aqueous cleavage of the Si-O bond of SiF3-OB(OH)3⁻ (a cluster model of borosilicate glass) by F⁻, 3 additional explicit water molecules, 1 M etchant, associative mechanism
functional: ωB97M-V/SMD//B3LYP-D4
remark: this method missed its lab check; the change with temperature is unreliable; continuum solvation is poor at so high a charge
effective activation Gibbs energy at 80 °C (maximum rise above the lowest preceding minimum, reactants included): 61.4 kJ/mol
log₁₀(k_TST/s⁻¹) per bond (80 °C, [etchant] = 1 M): 3.8

Si–Si bond oxidation by H₂O₂ in water (Si(GeH₃)₂(OH)-SiH₃ cluster model of SiGe), multistep oxidation in 1 M etchant with 3 extra explicit solvent waters
functional: ωB97M-V/SMD//B3LYP-D4
remark: this method missed its lab check; the change with temperature is unreliable
effective activation Gibbs energy at 80 °C (maximum rise above the lowest preceding minimum, reactants included): 125.0 kJ/mol
log₁₀(k_TST/s⁻¹) per bond (80 °C, [etchant] = 1 M): -5.6